Simulation summary

When Ta2NbSnS8 [Pmm2] is calculated with r²SCAN+rVV10, the theoretical band gap is 0.00 eV.

When CaCd4Zn2 [I4/mmm] is calculated with HISS, the theoretical band gap is 0.00 eV.

When BaPtAs2O8 [C2/m] is calculated with HSE, the theoretical band gap is 3.34 eV.

When Bi6S2Se2Te5 [C2/m] is calculated with HSE06+D3(BJ), the theoretical band gap is 0.94 eV.

When FrTl2NbS4 [I-42m] (+1.6% uniaxial strain along [110], other dimensions held) is calculated with r²SCANh, the theoretical band gap is 3.45 eV.

When MgHfSb [P4/nmm] is calculated with HSE, the theoretical band gap is 0.00 eV.

When TiTa4NbC6 [P3m1] is calculated with optB86b-vdW, the theoretical band gap is 0.00 eV.

When ZrCoNiZn [F-43m] (+0.5% uniaxial strain along [111]) is calculated with MS-B86bl, the theoretical band gap is 0.00 eV.

When Pb2ZnSnTe4 [P4mm] is calculated with BLYP+SOC, the theoretical band gap is 0.00 eV.

When cubic perovskite CsYbCl3 [Pm-3m] (+0.8% uniaxial strain along [110]) is calculated with r²SCANh, the theoretical band gap is 2.29 eV.

We ran HSE on K3O4Cl [I4/mmm] and found that its theoretical band gap is 0.00 eV.

We ran r²SCAN+rVV10 on silver tungsten sulfide [I-42m] (+2% uniaxial strain along [100]) and found that its theoretical band gap is 1.39 eV.

We ran mTASK on O [P42/mnm] and found that its theoretical band gap is 3.81 eV.

We ran DFT-LDA on AgPbTeF [P4/nmm] (at 6 GPa) and found that its theoretical band gap is 0.52 eV.

We ran DD-r²SCANH on Fr2TiCl6 [Fm-3m] and found that its theoretical band gap is 5.37 eV.

When RuCoAl [Cmcm] is calculated with HSE, the theoretical band gap is 0.00 eV.